1. Na3Ca3Sb2Bi [P-62m]: DFT-PBEsol formation energy per atom -0.75 eV atom⁻¹
2. Zn$_4$Ca$_5$Ge [P4/mmm, #123]: DFT-HSE06 (remark: doubtful: it includes the strain energy of another functional's geometry) formation energy per atom -0.25 eV atom⁻¹
3. GaLa$_2$Si$_3$ [Fmmm, #69]: DFT-PBEsol formation energy per atom -0.72 eV atom⁻¹
4. Pb2Ca2SbBiS [I4mm]: DFT (LDA) formation energy per atom -0.68 eV atom⁻¹
5. Au$_2$InSb [P4/mmm, #123]: PET-MAD-S 1.6 (machine-learned potential) formation energy per atom -0.08 eV atom⁻¹
6. Mo$_5$W$_2$Ta [P4$_2$/mmc, #131]: rev-vdW-DF2 (remark: doubtful: it includes the strain energy of another functional's geometry) formation energy per atom -0.07 eV atom⁻¹
7. GaSiGe$_2$C$_3$N [Pm, #6]: PET-OMAD-S (machine-learned potential) formation energy per atom 0.00 eV atom⁻¹
8. InAgAu [I4mm, #107]: optB86b-vdW (remark: doubtful: it includes the strain energy of another functional's geometry) formation energy per atom -0.11 eV atom⁻¹
9. PdY$_2$As$_2$ [P6$_3$mc, #186]: DFT-PBEsol formation energy per atom -1.35 eV atom⁻¹
10. Ga$_4$AuCu$_3$Sc$_4$ [Pm, #6]: DFT (LDA) (remark: doubtful: it includes the strain energy of another functional's geometry) formation energy per atom -0.59 eV atom⁻¹
11. InPt$_2$Ca$_2$ [C2/c, #15]: PET-OMAD-S (machine-learned potential) formation energy per atom -0.85 eV atom⁻¹
12. VFeSb [P63/mmc]: r2SCAN+rVV10 (remark: doubtful: it includes the strain energy of another functional's geometry) formation energy per atom 0.16 eV atom⁻¹
13. Pd$_2$Pt$_3$Fe$_4$ [C2/m, #12]: r2SCAN+rVV10 formation energy per atom -0.25 eV atom⁻¹
14. GaTi$_4$C$_2$S [P$\bar{6}$m2, #187]: DFT-PBEsol formation energy per atom -1.12 eV atom⁻¹
15. ZrSrSe$_3$ [Pnma, #62]: vdW-DF-cx (remark: doubtful: it includes the strain energy of another functional's geometry) formation energy per atom -1.78 eV atom⁻¹
16. SnAg$_4$Pd [C2/m, #12]: DFT-HSE06 (remark: doubtful: it includes the strain energy of another functional's geometry) formation energy per atom -0.13 eV atom⁻¹